Mg3Zn4O7 in R3m, no. 160, R3m site ordering, fraction of unlike pairs = 43% by DFT-PBE → E_rel (reference: R3m ordering, 29% unlike pairs) -3.414 meV atom⁻¹